At the rev-vdW-DF2 level, an antiparallel bilayer of BN in Ab Ba stacking (stacking written from the bottom layer up, anion sites capitalized) (remark: not checked against measurements) shows a valence band maximum relative to the vacuum above of -6.016 eV and a conduction band minimum relative to the vacuum above of -1.576 eV.
At the rev-vdW-DF2 with spin-orbit coupling level, monolayer BN on a polar monolayer of α-In2Se3-type Al2Se3 (√7×√7 on √3×√3 cells, rotated by 11°, the polar layer strained to fit, the polar layer's dipole away from BN, which lies on its sixfold side) (remark: not checked against measurements) shows a valence band maximum relative to the vacuum above (at K in the supercell's folded zone) of -6.015 eV, a share of the valence band maximum on layer 1 from the bottom of 1 %, a share of the valence band maximum on layer 2 from the bottom of 99 %, a conduction band minimum relative to the vacuum above (at Γ in the supercell's folded zone) of -4.973 eV, a share of the conduction band minimum on layer 1 from the bottom of 100 % and a share of the conduction band minimum on layer 2 from the bottom of 0.00 %.
According to optB86b-vdW, a 5-layer stack of MoS2 in AbA BcB AbA BcB CaC stacking (stacking written from the bottom layer up, anion sites capitalized) (remark: not checked against measurements) has a valence band maximum relative to the vacuum above of -5.573 eV and a conduction band minimum relative to the vacuum above of -4.597 eV.
According to LDA, parallel-stacked bilayer WSe2 in AbA BcB registry (-1% in-plane biaxial strain, sites labeled bottom to top, uppercase for anions and lowercase for cations) (remark: not checked against measurements) has a valence band maximum relative to the vacuum above of -5.328 eV and a conduction band minimum relative to the vacuum above of -3.977 eV.
At the rev-vdW-DF2 with spin-orbit coupling level, a stack of α-In2Se3 (fourfold side down), α-In2Se3 (fourfold side up) and α-In2Se3 (fourfold side down) (bottom to top) in AbBcA CaBbC AbBcA stacking (stacking written from the bottom layer up, anion sites capitalized) (remark: not checked against measurements) shows a valence band maximum relative to the vacuum above (at Γ) of -6.381 eV, a share of the valence band maximum on layer 1 from the bottom of 50 %, a share of the valence band maximum on layer 2 from the bottom of 50 %, a share of the valence band maximum on layer 3 from the bottom of 0.00 %, a conduction band minimum relative to the vacuum above (at Γ) of -6.067 eV and a share of the conduction band minimum on layer 1 from the bottom of 18 %.
At the HSE06 on r2SCAN+rVV10 geometries level, a bilayer of H-WSTe (S-W-Te from the bottom) on MoSe2 in AbA CbC stacking (sites lettered from the bottom, anions in capitals, strained to a common lattice) (remark: not checked against measurements) shows a valence band maximum relative to the vacuum above (at Γ) of -4.011 eV, a share of the valence band maximum on layer 1 from the bottom of 52 %, a share of the valence band maximum on layer 2 from the bottom of 48 %, a conduction band minimum relative to the vacuum above (at 0.56 of the way from Γ to K) of -2.860 eV, a share of the conduction band minimum on layer 1 from the bottom of 4 % and a share of the conduction band minimum on layer 2 from the bottom of 96 %.
According to HSE06 on r2SCAN+rVV10 geometries, a parallel bilayer of HfS2 on H-MoTe2 in AbA BcA stacking (sites lettered from the bottom, anions in capitals, strained to a common lattice) (remark: not checked against measurements) has a valence band maximum relative to the vacuum above (at K) of -5.311 eV, a share of the valence band maximum on layer 1 from the bottom of 100 %, a share of the valence band maximum on layer 2 from the bottom of 0.00 %, a conduction band minimum relative to the vacuum above (at M) of -5.010 eV, a share of the conduction band minimum on layer 1 from the bottom of 1 % and a share of the conduction band minimum on layer 2 from the bottom of 99 %.
According to optB86b-vdW, parallel-stacked bilayer WS2 in AbA BcB registry (+1% in-plane biaxial strain, sites labeled bottom to top, uppercase for anions and lowercase for cations) (remark: not checked against measurements) has a valence band maximum relative to the vacuum above of -5.484 eV and a conduction band minimum relative to the vacuum above of -4.236 eV.
According to GGA-PBEsol, a monolayer of SnTe isostructural with SnS (relaxed from an initially polar configuration at a biaxial strain of -1%) (remark: not checked against measurements; it has no polar well) has a valence band maximum relative to the vacuum above of -3.853 eV and a conduction band minimum relative to the vacuum above of -3.373 eV.
At the HSE06 on r2SCAN+rVV10 geometries level, R-type (parallel) bilayer InSe with the stacking sequence AbbA BccB (+2% in-plane biaxial strain, sites labeled bottom to top, uppercase for anions and lowercase for cations) (remark: not checked against measurements) shows a valence band maximum relative to the vacuum above (at 0.15 of the way from Γ to K) of -6.041 eV, a share of the valence band maximum on layer 1 from the bottom of 52 %, a share of the valence band maximum on layer 2 from the bottom of 48 %, a conduction band minimum relative to the vacuum above (at Γ) of -4.546 eV, a share of the conduction band minimum on layer 1 from the bottom of 47 % and a share of the conduction band minimum on layer 2 from the bottom of 53 %.
At the optB86b-vdW level, a 4-layer stack of H-MoTe2 in AbA BcB AbA BcB stacking (stacking written from the bottom layer up, anion sites capitalized) (remark: not checked against measurements) shows a valence band maximum relative to the vacuum above of -4.992 eV and a conduction band minimum relative to the vacuum above of -4.123 eV.
At the HSE06 on r2SCAN+rVV10 geometries level, the PtS2 (top)/GaS (bottom) bilayer with antiparallel alignment and AbbA CbA stacking (stacking written from the bottom layer up, anion sites capitalized, lattice mismatch fully accommodated by strain) (remark: not checked against measurements) shows a valence band maximum relative to the vacuum above (at 0.23 of the way from Γ to K) of -6.600 eV, a share of the valence band maximum on layer 1 from the bottom of 54 %, a share of the valence band maximum on layer 2 from the bottom of 46 %, a conduction band minimum relative to the vacuum above (at 0.46 of the way from Γ to M) of -4.379 eV, a share of the conduction band minimum on layer 1 from the bottom of 2 % and a share of the conduction band minimum on layer 2 from the bottom of 98 %.
At the rev-vdW-DF2 with spin-orbit coupling level, an antiparallel-stacked SnSe2 bilayer in the AbC AcB configuration (-4% in-plane biaxial strain, sites labeled bottom to top, uppercase for anions and lowercase for cations) (remark: not checked against measurements) shows a valence band maximum relative to the vacuum above (at Γ) of -5.555 eV, a share of the valence band maximum on layer 1 from the bottom of 65 %, a share of the valence band maximum on layer 2 from the bottom of 35 %, a conduction band minimum relative to the vacuum above (at M) of -5.329 eV, a share of the conduction band minimum on layer 1 from the bottom of 36 % and a share of the conduction band minimum on layer 2 from the bottom of 64 %.
At the r2SCAN+rVV10 level, a monolayer of GeS isostructural with SnS (energy-minimized from a polar starting model) (remark: not checked against measurements) shows a valence band maximum relative to the vacuum above (at Γ) of -5.331 eV and a conduction band minimum relative to the vacuum above (at Γ) of -3.359 eV.
At the HSE06 on r2SCAN+rVV10 geometries level, a heterobilayer with BN on top of polar CuInP2Se6 (√7×√7/1×1 supercell, twist angle 19°, polar layer strained to match, its polarization pointing toward BN, which is on its Cu side) (remark: not checked against measurements) shows a valence band maximum relative to the vacuum above (at K in the supercell's folded zone) of -6.047 eV, a share of the valence band maximum on layer 1 from the bottom of 100 %, a share of the valence band maximum on layer 2 from the bottom of 0.00 %, a conduction band minimum relative to the vacuum above (at Γ in the supercell's folded zone) of -4.280 eV, a share of the conduction band minimum on layer 1 from the bottom of 100 % and a share of the conduction band minimum on layer 2 from the bottom of 0.00 %.
At the HSE06 on r2SCAN+rVV10 geometries level, a monolayer of NbOCl2 isostructural with NbOI2 (relaxed from an initially polar configuration at a biaxial strain of +2%) (remark: not checked against measurements) shows a valence band maximum relative to the vacuum above (at X) of -6.664 eV and a conduction band minimum relative to the vacuum above (at Y) of -4.698 eV.
According to r2SCAN+rVV10, an antiparallel-stacked ZrSe2 bilayer in the AbC AcB configuration (+4% in-plane biaxial strain, sites labeled bottom to top, uppercase for anions and lowercase for cations) (remark: not checked against measurements) has a valence band maximum relative to the vacuum above (at 0.25 of the way from Γ to K) of -6.259 eV, a share of the valence band maximum on layer 1 from the bottom of 51 %, a share of the valence band maximum on layer 2 from the bottom of 49 %, a conduction band minimum relative to the vacuum above (at M) of -5.051 eV, a share of the conduction band minimum on layer 1 from the bottom of 23 % and a share of the conduction band minimum on layer 2 from the bottom of 77 %.
At the GGA-PBEsol level, single-layer Ga2S3 with an α-In2Se3-type structure (with +4% biaxial strain applied, after relaxing an initially polar structure, 4-fold metal sites below 6-fold metal sites) (remark: not checked against measurements) shows a valence band maximum relative to the vacuum above of -7.001 eV and a conduction band minimum relative to the vacuum above of -5.624 eV.
At the HSE06 on r2SCAN+rVV10 geometries level, a bilayer of WSSe (Se-W-S from the bottom) on WSSe (S-W-Se from the bottom) in AbA BaB stacking (stacking written from the bottom layer up, anion sites capitalized) (remark: not checked against measurements) shows a valence band maximum relative to the vacuum above (at Γ) of -6.046 eV, a share of the valence band maximum on layer 1 from the bottom of 50 %, a share of the valence band maximum on layer 2 from the bottom of 50 %, a conduction band minimum relative to the vacuum above (at 0.55 of the way from Γ to K) of -4.068 eV, a share of the conduction band minimum on layer 1 from the bottom of 50 % and a share of the conduction band minimum on layer 2 from the bottom of 50 %.
According to LDA, a three-layer WSe2/MoSe2/WSe2 vdW heterostack with stacking order AbA-BcB-CaC (lowest layer first) (stacking written from the bottom layer up, anion sites capitalized, lattice mismatch fully accommodated by strain) (remark: not checked against measurements) has a valence band maximum relative to the vacuum above of -5.218 eV and a conduction band minimum relative to the vacuum above of -4.200 eV.
At the LDA level, a bilayer of α-In2Se3-type Ga2Se3 (fourfold side down) in AbBcA BcCaB stacking (stacking written from the bottom layer up, anion sites capitalized) (remark: not checked against measurements; rough, as the gap is nearly or fully closed) shows a valence band maximum relative to the vacuum above of -6.169 eV and a conduction band minimum relative to the vacuum above of -6.104 eV.
At the rev-vdW-DF2 level, a stack of α-In2Se3-type In2S3 (fourfold side up), α-In2Se3-type In2S3 (fourfold side down) and α-In2Se3-type In2S3 (fourfold side down) (bottom to top) in AcBbA BaAcB AbBcA stacking (stacking written from the bottom layer up, anion sites capitalized) (remark: not checked against measurements; rough, as the gap is nearly or fully closed) shows a valence band maximum relative to the vacuum above of -7.190 eV and a conduction band minimum relative to the vacuum above of -7.237 eV.
According to optB86b-vdW, a 4-layer stack of MoSi2N4 in AbBcBbA BcCaCcB AbBcBbA BcCaCcB stacking (stacking written from the bottom layer up, anion sites capitalized) (remark: not checked against measurements) has a valence band maximum relative to the vacuum above of -5.365 eV and a conduction band minimum relative to the vacuum above of -3.791 eV.
At the r2SCAN+rVV10 level, an antiparallel-stacked HfS2 bilayer in the AbC AcB configuration (+4% in-plane biaxial strain, sites labeled bottom to top, uppercase for anions and lowercase for cations) (remark: not checked against measurements) shows a valence band maximum relative to the vacuum above (at 0.29 of the way from Γ to K) of -6.807 eV, a share of the valence band maximum on layer 1 from the bottom of 49 %, a share of the valence band maximum on layer 2 from the bottom of 51 %, a conduction band minimum relative to the vacuum above (at M) of -4.959 eV, a share of the conduction band minimum on layer 1 from the bottom of 55 % and a share of the conduction band minimum on layer 2 from the bottom of 45 %.
According to LDA, a 3-layer stack of GaS in AbbA CaaC AbbA stacking (stacking written from the bottom layer up, anion sites capitalized) (remark: not checked against measurements) has a valence band maximum relative to the vacuum above of -5.902 eV and a conduction band minimum relative to the vacuum above of -4.176 eV.
According to r2SCAN+rVV10, monolayer CdBr2 on monolayer InSe (parallel, AbbA BcA stacking) (stacking written from the bottom layer up, anion sites capitalized, lattice mismatch fully accommodated by strain) (remark: not checked against measurements) has a valence band maximum relative to the vacuum above (at 0.26 of the way from Γ to K) of -6.172 eV, a share of the valence band maximum on layer 1 from the bottom of 95 %, a share of the valence band maximum on layer 2 from the bottom of 5 %, a conduction band minimum relative to the vacuum above (at Γ) of -4.174 eV, a share of the conduction band minimum on layer 1 from the bottom of 80 % and a share of the conduction band minimum on layer 2 from the bottom of 20 %.
According to r2SCAN+rVV10, SnS-structured SnS in the monolayer limit (relaxed from an initially polar configuration at a biaxial strain of +4%) (remark: not checked against measurements) has a valence band maximum relative to the vacuum above (at Γ) of -5.148 eV and a conduction band minimum relative to the vacuum above (at 0.78 of the way from Γ to X) of -3.110 eV.
At the HSE06 on r2SCAN+rVV10 geometries level, the 2D heterojunction of monolayer GaSe and polar α-In2Se3-structured monolayer Ga2Se3 (1×1/1×1 interface, polar sheet strained to commensurability, its P toward GaSe, contact on its CN = 4 side) (remark: not checked against measurements) shows a valence band maximum relative to the vacuum above (at 0.28 of the way from Γ to M) of -5.238 eV, a share of the valence band maximum on layer 1 from the bottom of 100 %, a share of the valence band maximum on layer 2 from the bottom of 0.00 %, a conduction band minimum relative to the vacuum above (at Γ) of -3.526 eV, a share of the conduction band minimum on layer 1 from the bottom of 42 % and a share of the conduction band minimum on layer 2 from the bottom of 58 %.
According to r2SCAN+rVV10, the 2D heterojunction of monolayer WSe2 and polar α-In2Se3-structured monolayer Ga2Se3 ((2×2)/(√3×√3)R30° supercell, polar layer strained to match, polarization pointing toward WSe2 on its tetrahedral side) (remark: not checked against measurements) has a valence band maximum relative to the vacuum above (at 0.50 of the way from Γ to K in the supercell's folded zone) of -5.226 eV, a share of the valence band maximum on layer 1 from the bottom of 100 %, a share of the valence band maximum on layer 2 from the bottom of 0.00 %, a conduction band minimum relative to the vacuum above (at Γ in the supercell's folded zone) of -3.771 eV, a share of the conduction band minimum on layer 1 from the bottom of 96 % and a share of the conduction band minimum on layer 2 from the bottom of 4 %.
According to LDA, an antiparallel-stacked PtS2 bilayer in the AbC AcB configuration (-2% in-plane biaxial strain, sites labeled bottom to top, uppercase for anions and lowercase for cations) (remark: not checked against measurements) has a valence band maximum relative to the vacuum above of -5.808 eV and a conduction band minimum relative to the vacuum above of -4.839 eV.
According to rev-vdW-DF2 with spin-orbit coupling, a bilayer of H-MoSTe (Te-Mo-S from the bottom) on MoSe2 in AbA CbC stacking (sites lettered from the bottom, anions in capitals, strained to a common lattice) (remark: not checked against measurements) has a valence band maximum relative to the vacuum above (at 0.09 of the way from Γ to K) of -6.156 eV, a share of the valence band maximum on layer 1 from the bottom of 1 %, a share of the valence band maximum on layer 2 from the bottom of 99 %, a conduction band minimum relative to the vacuum above (at K) of -5.414 eV, a share of the conduction band minimum on layer 1 from the bottom of 100 % and a share of the conduction band minimum on layer 2 from the bottom of 0.00 %.
At the LDA level, a parallel bilayer of MgCl2 on H-MoTe2 in AbA BcA stacking (stacking written from the bottom layer up, anion sites capitalized, lattice mismatch fully accommodated by strain) (remark: not checked against measurements) shows a valence band maximum relative to the vacuum above of -4.998 eV and a conduction band minimum relative to the vacuum above of -3.817 eV.